Relaxed structures from a DFT study of interstitial O near the interface of SiO2 on Si0.75Ge0.25(110) strained to Si

They can include metastable forms and reference structures, such as a clean host or a free molecule. Learned potentials proposed many of the starting structures, and made any amorphous part.

A periodic cell (Ge24H6O74Si128), relaxed in r2SCAN:
232
Lattice="10.8886 0 0 0 11.5491 0 -0.1192 0.8476 31.2664" pbc="T T T"
Si 1.491 0.331 0.622
Si 7.925 2.162 0.646
Si 1.51 4.112 0.556
Si 7.96 6.083 0.642
Si 1.465 7.909 0.644
Si 2.863 6.048 0.691
Si 2.725 9.891 0.702
Si 6.625 0.215 0.849
Si 2.893 2.212 0.778
Si 6.679 4.138 0.842
Si 6.708 8.042 0.844
Si 8.074 9.94 0.806
Si 0.002 0.304 2.505
Si 9.494 2.203 2.457
Si 0.016 4.122 2.456
Si 9.496 6.027 2.464
Ge 0.013 7.955 2.56
Si 9.537 9.927 2.621
Si 4.032 6.053 2.717
Si 3.985 9.907 2.692
Si 5.346 0.247 2.781
Si 4.045 2.182 2.787
Ge 5.399 4.124 2.813
Ge 5.394 8.001 2.793
Si 1.238 0.269 4.538
Si 8.161 2.191 4.463
Si 1.285 4.156 4.485
Si 8.201 6.042 4.488
Si 6.785 0.287 4.613
Ge 2.612 2.196 4.642
Si 2.665 6.045 4.6
Si 1.298 7.942 4.599
Ge 2.642 9.899 4.632
Ge 8.185 9.902 4.6
Si 6.858 4.127 4.655
Si 6.826 7.945 4.664
Si 10.852 0.239 6.504
Ge 9.468 2.164 6.474
Ge -0.019 4.144 6.487
Si 5.47 4.138 6.548
Si 4.08 6.037 6.497
Si 9.499 6.082 6.455
Si -0.024 7.974 6.539
Si 5.458 0.251 6.554
Ge 4.077 2.201 6.583
Si 5.433 7.966 6.557
Si 4.082 9.893 6.556
Si 9.514 9.884 6.573
Ge 8.125 6.053 8.407
Ge 1.347 0.259 8.462
Si 6.793 0.254 8.482
Si 2.706 2.21 8.522
Si 8.127 2.179 8.459
Si 1.338 4.096 8.469
Si 6.778 4.093 8.482
Ge 2.718 6.04 8.464
Si 1.341 7.988 8.464
Si 6.75 7.997 8.505
Si 2.741 9.866 8.495
Si 8.149 9.888 8.487
Si 4.023 2.185 10.45
Si 9.49 2.173 10.383
Si -0.011 4.07 10.394
Ge 5.42 4.111 10.445
Ge 9.549 6.05 10.376
Si 4.082 6.072 10.416
Si 0.021 8.009 10.417
Si 9.516 9.89 10.402
Si -0.029 11.807 10.429
Ge 5.417 11.801 10.442
Si 5.432 7.976 10.453
Si 4.04 9.854 10.465
Si 8.133 2.18 12.31
Si 1.329 4.073 12.328
Ge 2.676 6.039 12.332
Si 2.694 2.168 12.376
Si 6.784 4.082 12.397
Ge 8.136 6.038 12.352
Si 1.324 8.002 12.384
Si 6.753 7.983 12.4
Si 2.718 9.887 12.42
Ge 8.173 9.889 12.378
Si 1.351 11.794 12.35
Si 6.779 11.82 12.407
Ge 9.51 2.213 14.247
Si 9.562 6.028 14.248
Si 4.062 2.158 14.289
Si 0.033 4.128 14.277
Si 5.429 4.057 14.317
Ge 4.1 6.046 14.304
Si -0.023 7.957 14.315
Si 5.431 7.999 14.345
Ge 0.012 11.784 14.333
Si 5.426 11.812 14.339
Si 4.044 9.902 14.398
Si 9.511 9.852 14.36
Ge 8.132 5.979 16.131
Si 1.477 4.112 16.152
Si 8.095 9.845 16.231
Si 2.807 2.174 16.257
Ge 8.192 2.164 16.272
Si 6.744 4.062 16.254
Si 2.765 6.05 16.263
Si 6.749 7.904 16.276
Ge 1.288 7.958 16.335
Si 2.641 9.939 16.34
Si 6.775 11.783 16.26
Si 1.337 11.891 16.325
Si 9.522 5.947 18.028
Si 0.206 4.218 18.066
Si 4.155 2.116 18.181
Si 9.665 2.355 18.166
Si 4.074 6.019 18.215
Si 10.66 7.986 18.23
Si 9.418 9.992 18.156
Si -0.062 11.849 18.241
Si 5.483 4.069 18.251
Si 5.735 11.234 18.329
Si 5.567 8.216 18.399
O 6.412 9.671 18.413
Si 3.711 9.944 18.45
H 3.211 2.054 19.344
O 8.586 5.518 19.323
O 8.658 2.773 19.403
O 1.066 4.4 19.48
O 3.124 6.053 19.545
O 6.4 4.095 19.617
O 8.733 10.24 19.642
O 0.701 11.669 19.697
O 6.506 11.811 19.67
O 2.814 10.178 19.792
Si 7.984 4.146 19.945
O 6.058 7.556 19.852
Si 1.931 5.398 20.425
Si 0.175 7.909 20.528
Si 7.534 10.865 20.525
Si 1.524 10.666 20.661
O 1.044 6.614 21.015
H 9.705 7.77 21.084
O 0.756 9.316 21.117
Si 6.153 8.162 21.349
O 6.781 9.653 21.298
O 8.304 4.181 21.499
O 8.173 11.867 21.623
O 2.535 4.562 21.655
O 4.674 8.275 22.018
O 1.835 11.452 22.024
O 6.995 7.183 22.346
O 3.039 2.115 22.545
O 4.955 3.951 22.563
Si 3.355 3.695 22.719
O 6.636 2.016 23.027
Si 8.729 4.616 22.975
Si 7.717 0.826 23.083
O 9.21 6.168 23.079
Si 2.057 1.004 23.188
O 9.947 3.705 23.485
Si 8.11 7.276 23.534
Si 6.086 3.414 23.607
Si 4.472 8.362 23.622
O 0.694 1.7 23.703
O 8.432 8.872 23.693
O 7.356 4.394 23.826
O 6.993 11.159 23.83
O 9.02 1.263 23.911
O 3.243 9.329 23.979
H 0.417 9.649 24.148
Si 10.201 2.301 24.249
O 4.113 6.886 24.206
O 2.936 4.053 24.252
O 5.843 8.91 24.3
Si 7.242 9.71 24.457
O 2.705 11.805 24.473
O 5.335 3.27 25.044
O 0.832 9.947 24.96
Si 2.414 10.287 24.989
O 7.8 6.858 25.085
Si 3.889 3.809 25.551
Si 3.595 6.709 25.738
O 10.159 2.57 25.847
O 1.994 6.952 25.824
O 7.621 9.934 26.012
O 10.271 7.158 26.13
O 4.003 5.245 26.295
Si 8.8 6.49 26.31
O 9.044 4.892 26.358
O 3.246 2.703 26.518
O 2.885 10.073 26.525
H 6.672 12.26 26.522
O 4.342 7.856 26.587
Si 0.799 7.068 26.903
Si 9.461 3.466 26.996
Si 6.779 10.894 27.031
O 5.327 10.255 27.217
Si 4.066 9.282 27.299
O 8.128 2.803 27.644
O 8.133 7.061 27.661
O 1.361 1.34 27.796
Si 2.639 2.31 27.95
O 0.88 5.797 27.885
O 1.027 8.337 27.867
O 10.46 3.633 28.259
O 7.479 10.891 28.488
O 9.864 12.047 28.562
O 2.172 3.662 28.717
O 9.694 9.443 28.716
O 3.728 1.508 28.846
Si 0.797 4.51 28.831
O 7.381 4.963 28.942
O 3.839 8.89 28.858
Si 7.448 3.363 29.004
Si 7.42 6.562 29.011
Si 0.374 9.201 29.045
Si 0.539 12.146 28.966
O 5.923 2.855 29.082
O 5.912 7.153 29.092
O 1.121 10.64 29.128
Si 8.945 10.823 29.111
Si 4.792 2.078 29.92
Si 4.757 7.997 29.858
O 8.302 2.914 30.32
O 8.313 6.994 30.306
O 0.662 1.352 30.397
O 0.564 4.913 30.381
O 0.503 8.52 30.505
O 3.782 6.983 30.664
O 8.889 10.909 30.721
O 5.509 0.915 30.785
H 3.555 10.758 30.833
O 3.993 3.067 30.921
O 5.507 9.012 30.867
H 5.585 5.033 30.992

A periodic cell (Ge24H6O74Si128, charge -1, net moment 1 μB), relaxed in r2SCAN:
232
Lattice="10.8886 0 0 0 11.5491 0 -0.1192 0.8476 31.2664" pbc="T T T"
Si 1.479 0.325 0.624
Si 1.494 4.101 0.552
Si 7.953 6.085 0.649
Si 7.917 2.166 0.66
Si 2.853 6.04 0.682
Si 1.455 7.904 0.65
Si 2.717 9.886 0.708
Si 2.879 2.207 0.789
Si 6.668 4.141 0.849
Si 6.696 8.043 0.847
Si 8.063 9.938 0.806
Si 6.619 0.217 0.863
Si -0.01 0.305 2.505
Si 9.485 2.206 2.464
Si 0.004 4.125 2.456
Si 9.483 6.031 2.473
Ge 0.005 7.957 2.567
Si 9.526 9.928 2.619
Si 4.015 6.054 2.715
Si 3.974 9.91 2.697
Si 5.334 0.25 2.789
Si 4.032 2.185 2.795
Ge 5.386 4.127 2.819
Ge 5.381 8.002 2.797
Si 1.225 0.276 4.538
Si 8.153 2.198 4.47
Si 1.273 4.169 4.489
Si 8.189 6.052 4.502
Si 6.776 0.296 4.618
Ge 2.598 2.205 4.649
Si 2.655 6.054 4.607
Si 1.284 7.946 4.608
Ge 2.63 9.905 4.638
Ge 8.172 9.908 4.603
Si 6.849 4.134 4.662
Si 6.81 7.95 4.675
Si 10.843 0.251 6.508
Ge 9.463 2.181 6.482
Ge 10.862 4.164 6.497
Si 4.075 6.052 6.499
Si 9.486 6.097 6.465
Si 10.854 7.985 6.546
Si 5.45 0.264 6.562
Ge 4.07 2.22 6.591
Si 5.464 4.155 6.557
Si 5.424 7.979 6.574
Si 4.074 9.908 6.564
Si 9.506 9.897 6.579
Ge 8.116 6.076 8.423
Ge 1.339 0.281 8.469
Si 6.789 0.277 8.486
Si 2.698 2.234 8.533
Si 8.123 2.203 8.468
Si 1.33 4.12 8.475
Si 6.771 4.115 8.486
Ge 2.711 6.064 8.469
Si 1.332 8.014 8.469
Si 6.743 8.026 8.525
Si 2.734 9.889 8.502
Si 8.145 9.911 8.496
Si -0.029 0.287 10.44
Si 9.494 2.203 10.384
Si -0.012 4.1 10.405
Ge 5.411 4.142 10.448
Si 4.08 6.109 10.426
Ge 9.548 6.083 10.397
Si 0.021 8.037 10.43
Si 9.519 9.917 10.404
Ge 5.41 11.83 10.441
Si 4.016 2.215 10.457
Si 5.431 8.007 10.484
Si 4.037 9.882 10.462
Si 8.131 2.215 12.304
Si 1.332 4.12 12.338
Ge 2.683 6.087 12.346
Si 2.687 2.203 12.386
Si 6.782 4.118 12.397
Ge 8.136 6.077 12.38
Si 1.315 8.041 12.396
Si 6.738 8.014 12.444
Si 2.722 9.914 12.422
Ge 8.165 9.915 12.377
Si 1.354 11.821 12.359
Si 6.78 11.856 12.396
Ge 9.533 2.249 14.221
Si 4.063 2.193 14.299
Si 5.43 4.095 14.315
Si 0.034 4.172 14.286
Ge 4.11 6.087 14.318
Si 9.561 6.078 14.278
Si -0.011 8.003 14.341
Ge 0.011 11.813 14.344
Si 5.423 11.846 14.321
Si 5.431 8.053 14.42
Si 4.03 9.948 14.409
Si 9.499 9.887 14.358
Ge 8.211 2.219 16.233
Si 1.473 4.13 16.153
Si 6.763 4.108 16.232
Ge 8.132 6.05 16.172
Si 8.086 9.919 16.233
Si 6.773 11.848 16.24
Si 2.786 2.195 16.26
Si 2.756 6.06 16.263
Si 1.315 11.91 16.35
Ge 1.325 7.995 16.36
Si 6.754 8 16.391
Si 2.653 9.994 16.362
Si 9.546 5.953 18.046
Si 9.643 2.373 18.147
Si 0.207 4.21 18.07
Si 9.412 9.973 18.129
Si 4.139 2.209 18.196
Si 5.489 4.076 18.201
Si 4.071 5.893 18.181
Si 10.682 7.991 18.235
Si 5.481 11.861 18.19
Si 10.772 11.865 18.256
Si 5.506 7.669 18.431
Si 3.824 10.278 18.389
O 4.544 8.905 18.866
H 3.246 2.214 19.394
O 8.631 2.773 19.39
O 8.633 5.519 19.355
O 1.042 4.348 19.508
O 8.53 10.071 19.527
O 6.419 11.679 19.539
O 6.402 4.125 19.587
O 3.163 5.922 19.556
O 2.949 10.735 19.699
O 6.337 7.416 19.838
O 0.555 11.683 19.757
Si 7.978 4.155 19.935
Si 1.944 5.339 20.426
Si 7.425 10.8 20.441
Si 0.329 7.954 20.502
Si 1.612 10.802 20.603
O 1.089 6.593 20.986
O 1.131 9.298 20.954
H 9.919 7.981 21.21
Si 6.197 8.073 21.31
O 6.687 9.616 21.265
O 8.283 4.168 21.5
O 8.086 11.832 21.499
O 2.512 4.516 21.689
O 4.7 8.108 21.959
O 1.777 11.513 22.035
O 7.049 7.156 22.355
O 3.1 2.096 22.597
O 4.979 3.953 22.569
Si 3.379 3.686 22.739
Si 7.736 0.801 22.988
O 6.673 2.01 23.002
Si 8.745 4.603 22.963
O 9.253 6.147 23.079
Si 2.084 1.007 23.221
O 9.964 3.687 23.464
Si 8.161 7.263 23.532
Si 6.115 3.4 23.599
Si 4.494 8.29 23.558
O 9.097 1.21 23.737
O 8.464 8.865 23.674
O 0.761 1.736 23.792
O 7.384 4.378 23.837
O 7.033 11.148 23.778
O 3.265 9.272 23.89
H 0.442 9.611 24.062
Si 10.205 2.276 24.218
O 4.144 6.841 24.209
O 5.853 8.896 24.22
O 2.971 4.056 24.272
Si 7.25 9.695 24.408
O 2.738 11.743 24.461
O 0.857 9.876 24.886
Si 2.441 10.212 24.925
O 5.366 3.235 25.036
O 7.84 6.857 25.083
Si 3.929 3.785 25.561
Si 3.647 6.68 25.748
O 10.051 2.508 25.815
O 2.047 6.933 25.859
O 7.596 9.914 25.971
O 10.305 7.127 26.124
O 4.058 5.218 26.312
Si 8.826 6.476 26.314
O 9.048 4.875 26.359
O 3.278 2.676 26.519
O 2.894 9.978 26.463
H 6.685 12.253 26.474
O 4.42 7.827 26.573
Si 0.827 7.045 26.913
Si 9.435 3.436 26.986
Si 6.778 10.888 26.992
O 5.314 10.274 27.189
Si 4.093 9.252 27.27
O 8.106 2.796 27.658
O 8.159 7.051 27.663
O 1.372 1.319 27.781
Si 2.651 2.285 27.945
O 0.885 5.772 27.89
O 1.027 8.317 27.876
O 10.474 3.591 28.219
O 7.486 10.884 28.443
O 9.868 12.039 28.551
O 2.177 3.64 28.701
O 9.693 9.438 28.706
O 3.734 1.488 28.85
Si 0.795 4.475 28.821
O 3.853 8.873 28.828
O 7.385 4.963 28.939
Si 7.434 3.365 29.019
Si 7.431 6.562 29.014
Si 0.37 9.19 29.046
Si 0.544 12.134 28.958
O 5.906 2.868 29.092
O 5.922 7.152 29.087
O 1.122 10.626 29.113
Si 8.94 10.819 29.097
Si 4.785 2.074 29.931
Si 4.759 7.99 29.851
O 8.291 2.915 30.329
O 8.317 6.995 30.311
O 0.669 1.343 30.384
O 0.551 4.87 30.369
O 0.49 8.52 30.509
O 3.772 6.982 30.65
O 8.857 10.909 30.701
O 5.512 0.916 30.788
H 3.538 10.754 30.831
O 3.973 3.058 30.921
O 5.5 9.01 30.859
H 5.58 5.031 30.992

A periodic cell (Ge24H6O74Si128, charge -1, net moment 1 μB), relaxed in r2SCAN:
232
Lattice="10.8886 0 0 0 11.5491 0 -0.1192 0.8476 31.2664" pbc="T T T"
Si 1.514 0.326 0.618
Si 7.947 2.162 0.649
Si 1.506 4.09 0.559
Si 1.477 7.904 0.629
Si 2.861 6.028 0.698
Si 7.983 6.08 0.653
Si 2.746 9.884 0.691
Si 2.909 2.21 0.79
Si 6.7 4.136 0.846
Si 8.096 9.944 0.806
Si 6.644 0.218 0.855
Si 6.735 8.041 0.852
Si 0.024 0.302 2.493
Si 9.514 2.198 2.453
Si 0.029 4.117 2.456
Si 9.52 6.027 2.464
Ge 0.038 7.955 2.552
Si 9.561 9.926 2.612
Si 4.041 6.052 2.717
Si 4.005 9.908 2.678
Si 5.364 0.247 2.78
Si 4.068 2.182 2.788
Ge 5.414 4.127 2.81
Ge 5.409 8 2.789
Si 1.261 0.272 4.522
Si 8.184 2.19 4.457
Si 1.307 4.161 4.479
Si 8.224 6.046 4.485
Si 6.81 0.289 4.605
Ge 2.633 2.2 4.638
Si 6.883 4.129 4.647
Si 2.687 6.047 4.605
Si 1.32 7.941 4.591
Ge 2.664 9.902 4.62
Ge 8.207 9.902 4.59
Si 6.846 7.944 4.655
Si 9.528 6.088 6.441
Si -0.008 0.244 6.489
Si 5.485 0.253 6.546
Ge 9.499 2.171 6.466
Si 5.5 4.144 6.541
Ge 0.009 4.152 6.481
Si 4.11 6.04 6.489
Si 0.005 7.977 6.526
Si 5.457 7.969 6.542
Si 4.108 9.896 6.544
Ge 4.109 2.208 6.572
Si 9.547 9.888 6.557
Ge 1.378 0.268 8.445
Ge 8.157 6.062 8.393
Si 1.371 7.998 8.447
Si 6.827 0.26 8.466
Si 2.739 2.218 8.51
Si 8.16 2.187 8.452
Si 1.368 4.1 8.457
Si 6.813 4.102 8.467
Ge 2.747 6.046 8.458
Si 6.784 8.01 8.477
Si 2.77 9.875 8.479
Si 8.184 9.897 8.465
Si 4.067 2.2 10.426
Si 9.526 2.181 10.372
Si 0.028 4.074 10.383
Ge 5.461 4.123 10.429
Si 4.119 6.081 10.411
Ge 9.591 6.056 10.36
Si 0.059 8.015 10.403
Si 5.466 7.986 10.416
Si 4.074 9.863 10.439
Si 9.562 9.9 10.368
Si 0.01 11.822 10.411
Ge 5.448 11.81 10.416
Si 8.17 2.18 12.3
Si 1.372 4.084 12.313
Ge 8.179 6.042 12.335
Ge 2.72 6.056 12.331
Si 6.793 7.986 12.344
Ge 8.207 9.9 12.332
Si 1.41 11.816 12.317
Si 2.745 2.186 12.35
Si 6.82 4.086 12.387
Si 1.358 8.012 12.366
Si 2.752 9.893 12.397
Si 6.809 11.828 12.376
Ge 9.554 2.201 14.237
Si 9.621 6.034 14.219
Si 4.092 2.16 14.282
Si 0.068 4.119 14.257
Si 5.456 4.064 14.303
Ge 4.134 6.058 14.316
Si 0.031 7.974 14.301
Si 5.46 8.031 14.269
Si 9.606 9.898 14.265
Ge 0.109 11.804 14.312
Si 5.447 11.808 14.3
Si 4.053 9.912 14.388
Si 1.482 4.078 16.141
Ge 8.174 6.014 16.078
Si 6.942 8.041 16.066
Si 8.226 9.961 16.124
Si 2.811 2.153 16.245
Ge 8.193 2.174 16.243
Si 6.774 4.097 16.231
Si 2.743 6.016 16.249
Si 6.772 11.784 16.233
Ge 1.338 7.968 16.333
Si 2.741 9.917 16.403
Si 1.381 11.839 16.351
O 6.184 8.194 17.511
Si 0.173 4.169 18.038
Si 9.539 5.939 17.984
Si 9.643 2.318 18.142
Si 9.436 9.954 18.119
Si 4.163 2.149 18.175
Si 5.473 4.095 18.204
Si 3.976 5.907 18.223
Si 10.692 7.964 18.214
Si 5.463 11.729 18.203
Si -0.05 11.819 18.261
Si 3.913 9.985 18.497
Si 5.059 7.904 18.635
O 8.573 5.521 19.265
H 3.251 2.163 19.361
O 8.64 2.764 19.382
O 0.923 4.278 19.527
O 8.525 10.079 19.502
O 6.44 11.708 19.538
O 6.391 4.103 19.588
O 3.046 5.816 19.579
O 0.727 11.627 19.712
O 3.035 10.418 19.837
Si 7.975 4.153 19.895
O 5.862 7.544 20.022
Si 1.817 5.268 20.448
Si 7.447 10.827 20.435
Si 0.242 7.909 20.5
Si 1.658 10.687 20.645
O 0.975 6.536 20.999
O 1.01 9.251 21.021
H 9.796 7.93 21.133
O 6.689 9.681 21.293
O 8.316 4.217 21.452
Si 6.021 8.222 21.459
O 8.113 11.858 21.494
O 2.373 4.456 21.722
O 4.558 8.418 22.132
O 1.82 11.442 22.063
O 4.891 3.986 22.535
O 6.855 7.248 22.462
O 3.081 2.069 22.625
Si 3.305 3.67 22.748
O 6.615 2.058 22.902
Si 8.699 4.671 22.929
Si 7.693 0.862 22.954
O 9.132 6.238 23.046
Si 2.032 0.996 23.221
Si 6.058 3.436 23.533
O 9.925 3.788 23.478
Si 8.039 7.317 23.576
O 9.014 1.32 23.742
O 0.679 1.761 23.667
Si 4.399 8.439 23.736
O 8.361 8.913 23.734
O 7.318 4.425 23.762
O 6.986 11.224 23.765
O 3.125 9.325 24.129
Si 10.168 2.35 24.182
O 2.926 4.054 24.286
O 4.122 6.925 24.263
O 5.764 9.039 24.39
H 0.295 9.68 24.393
Si 7.193 9.804 24.469
O 2.603 11.814 24.552
O 5.345 3.26 24.989
O 7.773 6.867 25.12
Si 2.336 10.319 25.13
O 0.755 9.973 25.182
Si 3.919 3.8 25.551
O 10.083 2.55 25.791
Si 3.589 6.696 25.78
O 1.981 6.893 25.854
O 7.6 10.077 26.007
O 10.263 7.147 26.122
O 4.044 5.233 26.305
Si 8.791 6.485 26.324
O 9.027 4.886 26.36
O 3.312 2.682 26.525
H 6.485 0.755 26.582
O 4.286 7.858 26.645
O 2.89 10.135 26.64
Si 0.78 7.052 26.919
Si 9.442 3.448 26.974
Si 6.729 10.949 27.076
O 5.351 10.186 27.329
Si 4.045 9.277 27.383
O 8.116 2.792 27.64
O 8.145 7.068 27.677
O 1.391 1.333 27.772
Si 2.665 2.305 27.945
O 0.827 5.802 27.925
O 1.013 8.336 27.859
O 10.475 3.592 28.213
O 7.496 10.984 28.494
O 9.893 12.074 28.555
O 2.18 3.669 28.678
O 9.689 9.472 28.702
Si 0.786 4.481 28.827
O 3.738 1.504 28.859
O 7.399 4.96 28.929
O 3.805 8.857 28.927
Si 7.45 3.361 29.006
Si 7.427 6.559 29.023
Si 0.366 9.209 29.038
Si 0.569 12.152 28.955
O 5.921 2.866 29.079
O 5.914 7.141 29.094
O 1.129 10.639 29.114
Si 8.961 10.863 29.109
Si 4.801 2.086 29.93
Si 4.767 7.968 29.892
O 8.31 2.91 30.313
O 8.325 6.992 30.31
O 0.71 1.364 30.377
O 0.554 4.85 30.382
O 0.498 8.524 30.494
O 3.815 6.936 30.695
O 8.91 10.932 30.717
O 5.525 0.926 30.788
H 3.566 10.758 30.814
O 3.997 3.081 30.915
O 5.531 8.997 30.872
H 5.622 5.028 30.983

A periodic cell (Ge24H6O74Si128, charge -2), relaxed in r2SCAN:
232
Lattice="10.8886 0 0 0 11.5491 0 -0.1192 0.8476 31.2664" pbc="T T T"
Si 1.476 0.328 0.623
Si 1.49 4.108 0.554
Si 7.954 6.089 0.649
Si 1.454 7.91 0.648
Si 7.917 2.172 0.662
Si 2.852 6.045 0.684
Si 2.719 9.892 0.703
Si 2.877 2.213 0.788
Si 6.667 4.147 0.849
Si 6.695 8.047 0.847
Si 8.063 9.943 0.807
Si 6.619 0.223 0.862
Si 0 4.13 2.448
Si -0.01 0.31 2.498
Si 9.485 2.21 2.458
Si 9.482 6.037 2.472
Ge 0.004 7.963 2.561
Si 9.527 9.933 2.613
Si 4.015 6.061 2.715
Si 3.975 9.918 2.688
Si 5.334 0.257 2.786
Si 4.032 2.19 2.789
Ge 5.385 4.133 2.818
Ge 5.379 8.01 2.795
Si 1.221 0.284 4.529
Si 8.159 2.199 4.468
Si 1.269 4.178 4.485
Si 8.191 6.057 4.507
Si 6.777 0.302 4.614
Ge 2.595 2.212 4.643
Si 2.655 6.06 4.608
Si 1.281 7.948 4.606
Ge 2.627 9.912 4.63
Ge 8.173 9.911 4.602
Si 6.853 4.137 4.662
Si 6.809 7.952 4.674
Si 10.846 0.252 6.505
Ge 9.468 2.186 6.485
Ge -0.022 4.172 6.498
Si 4.077 6.053 6.494
Si 9.485 6.101 6.466
Si 10.857 7.987 6.541
Si 5.45 0.263 6.561
Ge 4.071 2.223 6.587
Si 5.467 4.157 6.555
Si 5.425 7.98 6.569
Si 4.072 9.907 6.559
Si 9.508 9.899 6.579
Ge 8.117 6.077 8.427
Ge 1.337 0.28 8.468
Si 6.79 0.277 8.487
Si 2.699 2.232 8.534
Si 8.125 2.204 8.474
Si 1.33 4.117 8.477
Si 6.772 4.116 8.485
Ge 2.712 6.064 8.467
Si 1.333 8.018 8.463
Si 6.744 8.031 8.522
Si 2.737 9.891 8.496
Si 8.149 9.913 8.497
Si -0.023 0.288 10.44
Si 9.495 2.198 10.387
Si -0.008 4.093 10.408
Ge 5.412 4.139 10.448
Si 4.08 6.109 10.43
Ge 9.552 6.08 10.405
Si 0.026 8.034 10.43
Si 9.523 9.916 10.405
Ge 5.412 11.83 10.44
Si 4.015 2.212 10.457
Si 5.431 8.008 10.482
Si 4.036 9.883 10.457
Si 8.134 2.209 12.309
Si 1.333 4.117 12.342
Si 2.687 2.198 12.388
Si 6.785 4.113 12.399
Ge 2.684 6.085 12.351
Ge 8.137 6.074 12.388
Si 1.314 8.037 12.396
Si 6.736 8.009 12.443
Si 2.726 9.906 12.422
Ge 8.164 9.91 12.38
Si 1.357 11.815 12.36
Si 6.778 11.853 12.399
Ge 9.54 2.24 14.231
Si 4.064 2.187 14.307
Si 5.43 4.092 14.315
Si 0.038 4.168 14.289
Ge 4.108 6.084 14.322
Si 9.565 6.075 14.282
Si -0.007 8.002 14.337
Si 5.422 11.837 14.327
Si 5.431 8.05 14.416
Si 4.024 9.941 14.412
Si 9.498 9.883 14.361
Ge 0.021 11.8 14.352
Ge 8.21 2.214 16.242
Si 1.475 4.123 16.154
Si 6.768 4.104 16.228
Ge 8.136 6.047 16.179
Si 8.087 9.915 16.238
Si 6.772 11.842 16.248
Si 2.787 2.19 16.271
Si 2.754 6.054 16.271
Ge 1.327 7.993 16.363
Si 6.756 7.996 16.39
Si 2.661 9.989 16.374
Si 1.322 11.902 16.361
Si 9.648 2.366 18.148
Si 0.21 4.203 18.068
Si 9.553 5.949 18.05
Si 9.418 9.967 18.129
Si 4.141 2.213 18.201
Si 5.494 4.078 18.195
Si 4.073 5.895 18.185
Si 10.688 7.986 18.244
Si 5.477 11.861 18.194
Si 10.779 11.858 18.255
Si 5.514 7.669 18.427
Si 3.823 10.274 18.401
O 4.57 8.914 18.882
H 3.267 2.222 19.413
O 8.647 2.767 19.405
O 8.649 5.513 19.37
O 1.043 4.348 19.512
O 8.536 10.072 19.531
O 6.411 4.122 19.583
O 3.179 5.914 19.574
O 6.411 11.673 19.55
O 2.958 10.722 19.726
O 6.343 7.403 19.839
O 0.555 11.675 19.764
Si 7.985 4.149 19.935
Si 1.946 5.338 20.425
Si 7.426 10.796 20.439
Si 0.325 7.95 20.507
Si 1.61 10.795 20.609
O 1.094 6.592 20.993
O 1.124 9.294 20.974
H 9.923 7.972 21.229
Si 6.2 8.067 21.304
O 6.696 9.609 21.27
O 8.269 4.162 21.506
O 8.086 11.827 21.503
O 2.506 4.512 21.694
O 4.704 8.105 21.957
O 1.769 11.51 22.044
O 7.047 7.15 22.358
O 3.101 2.093 22.603
O 4.979 3.95 22.571
Si 3.378 3.685 22.739
Si 7.736 0.797 22.988
O 6.672 2.005 23.008
Si 8.742 4.598 22.963
O 9.252 6.14 23.083
Si 2.082 1.006 23.224
O 9.963 3.682 23.463
Si 8.161 7.259 23.53
Si 6.115 3.397 23.6
Si 4.498 8.288 23.553
O 9.098 1.205 23.739
O 8.466 8.86 23.672
O 0.762 1.736 23.801
O 7.385 4.373 23.845
O 7.034 11.145 23.781
O 3.272 9.274 23.887
H 0.455 9.615 24.037
Si 10.203 2.274 24.219
O 4.143 6.839 24.206
O 5.855 8.891 24.22
O 2.971 4.057 24.272
Si 7.252 9.691 24.405
O 2.74 11.743 24.463
O 0.86 9.871 24.868
Si 2.443 10.211 24.92
O 5.365 3.235 25.038
O 7.836 6.856 25.081
Si 3.928 3.784 25.56
Si 3.644 6.68 25.744
O 10.045 2.508 25.816
O 2.044 6.933 25.85
O 7.6 9.908 25.968
O 10.301 7.128 26.116
O 4.055 5.218 26.31
Si 8.823 6.476 26.312
O 9.047 4.876 26.357
O 3.277 2.673 26.514
O 2.89 9.975 26.458
H 6.689 12.248 26.464
O 4.417 7.827 26.568
Si 0.823 7.045 26.905
Si 9.431 3.438 26.988
Si 6.779 10.885 26.986
O 5.313 10.274 27.174
Si 4.091 9.252 27.266
O 8.1 2.798 27.655
O 8.156 7.055 27.659
O 1.369 1.32 27.771
Si 2.649 2.284 27.941
O 0.881 5.77 27.877
O 1.024 8.318 27.865
O 10.472 3.593 28.217
O 7.486 10.883 28.436
O 9.867 12.039 28.545
O 2.176 3.643 28.688
O 9.693 9.44 28.699
O 3.733 1.487 28.842
Si 0.794 4.477 28.818
O 3.853 8.877 28.823
O 7.38 4.968 28.923
Si 7.426 3.369 29.016
Si 7.426 6.566 29.011
Si 0.371 9.191 29.04
Si 0.543 12.136 28.952
O 5.896 2.875 29.079
O 5.915 7.154 29.075
O 1.123 10.628 29.096
Si 8.939 10.819 29.094
Si 4.781 2.079 29.927
Si 4.758 7.992 29.85
O 8.282 2.92 30.322
O 8.311 7 30.304
O 0.676 1.347 30.373
O 0.556 4.879 30.361
O 0.498 8.519 30.497
O 3.767 6.987 30.643
O 8.852 10.91 30.695
O 5.515 0.925 30.781
O 5.506 9.012 30.849
H 3.528 10.759 30.815
O 3.962 3.064 30.907
H 5.585 5.037 30.986
